Simulation summary

1. Pd2Sc2O7 (Fd-3m): r²SCAN electronic permittivity 8.23, ionic permittivity 12.0, refractive index 2.87, birefringence 0.000, reflectance below the gap 0.233, electronic polarisability 19.9 Å³ per formula unit
2. MoSeS (P-6m2): r2SCAN and r2SCAN+rVV10 electronic permittivity 12.5, ionic permittivity 0.21, refractive index 3.53, birefringence 1.415, reflectance below the gap 0.312, electronic polarisability 11.0 Å³ per formula unit
3. BaU2O7 (I41/amd): HSE electronic permittivity 3.90, refractive index 1.97, birefringence 0.265, reflectance below the gap 0.107, electronic polarisability 18.0 Å³ per formula unit
4. ZnIn2SeS3 (P1): HSE electronic permittivity 5.64, refractive index 2.38, birefringence 0.018, reflectance below the gap 0.166, electronic polarisability 24.8 Å³ per formula unit
5. SrBi2Ta2O9 (Aea2): HSE electronic permittivity 4.79, refractive index 2.19, birefringence 0.026, reflectance below the gap 0.139, electronic polarisability 26.0 Å³ per formula unit; vs experiment: SrBi2Ta2O9 (Cmc21): electronic permittivity = 5.3, refractive index = 2.25 (film, at 1064 nm)
6. YPdF5 (P-1): r²SCAN electronic permittivity 2.46, ionic permittivity 4.04, refractive index 1.57, birefringence 0.153, reflectance below the gap 0.049, electronic polarisability 8.98 Å³ per formula unit
7. PbTiO3 (P2/c): HSE electronic permittivity 4.23, refractive index 2.06, birefringence 0.167, reflectance below the gap 0.120, electronic polarisability 10.6 Å³ per formula unit; vs experiment: PbTiO3 (P4mm): electronic permittivity = 6.25; PbTiO3 (tetragonal, P4mm): refractive index = 2.75 (at 589 nm)
8. Ag(BF4)2 (C2/m): HSE electronic permittivity 2.29, refractive index 1.51, birefringence 0.220, reflectance below the gap 0.042, electronic polarisability 8.79 Å³ per formula unit